DFT results

dissociative (e,2e) reaction of gas-phase IrH<sub>2</sub>F<sub>2</sub> leading to neutral IrHF<sub>2</sub> and the H⁺ ion | ωB97M-V//ωB97X-D3(BJ) (remark: not checked against measurements) | minimum energy thermochemically required for the reaction at 0 K: 15.99 eV
the gas-phase dissociative electron attachment e⁻ + CuCp(C2Me2) → Cu(C2Me2) + Cp⁻, C2Me2: 2-butyne | r2SCAN-D4//ωB97X-D3(BJ) (remark: not checked against measurements) | minimum energy thermochemically required for the reaction at 0 K: 1.94 eV
gas-phase dissociative electron attachment e⁻ + SiH2(SMe) → SiH2⁻ + SMe | ωB97M-V//ωB97X-D3(BJ) (remark: not checked against measurements) | minimum energy thermochemically required for the reaction at 0 K: 1.63 eV
gas-phase dissociative ionization e⁻ + ZnEt(NH2) → ZnEt + NH2⁺ + 2 e⁻ | CCSD(T)//ωB97X-D3(BJ) (remark: not checked against measurements) | minimum energy thermochemically required for the reaction at 0 K: 14.81 eV